Pb3SnSeTe2S (Fmm2) was studied in r2SCAN meta-GGA, where its formation enthalpy equals -0.50 eV/atom.
Within DFT (PBEsol), tetragonal yttrium manganese nickel germanide YMnNiGe₂ (I-4m2) is found to have a formation enthalpy of -0.60 eV/atom.
WSeTe (P-1) (P-1 order) was studied in r2SCAN+D3(BJ), where its formation enthalpy equals -0.30 eV/atom.
Within r2SCAN+rVV10, B20 CoGe (P213) (remark: doubtful: it includes the strain energy of another functional's geometry) is found to have a formation enthalpy of -0.08 eV/atom.
hexagonal calcium copper silicide CaCu₃Si₂ (P6/mmm) was studied in BEEF-vdW (remark: doubtful: it includes the strain energy of another functional's geometry), where its formation enthalpy equals -0.16 eV/atom.
tetragonal cesium iridium bromide Cs₂IrBr₅ (P4/mmm) was studied in DFT-LDA, where its formation enthalpy equals -1.44 eV/atom.
tetragonal yttrium manganese carbide YMnC (P4₂/mmc) was studied in DFT (PBEsol) (remark: not the ground state), where its formation enthalpy equals -0.17 eV/atom.
tetragonal tantalum monoxide (I-4m2) was studied in DFT (PBEsol), where its formation enthalpy equals -1.46 eV/atom.